## aqueous [VO(H2O2)(O2)2]⁻, roughly pentagonal pyramidal, singlet, ligand bound by 4 O and 1 OH, protonated at O and coordinated O; ligand, in any protonation state: peroxide
ωB97M-V/SMD//B3LYP-D4 with no outer waters results
lowest Wiberg bond order from V to the ligand's O: 0.68
highest Wiberg bond order from V to the ligand's O: 0.74
Wiberg bond order from V to the ligand's OH: 0.24
Wiberg bond index for V–O(oxido): 1.84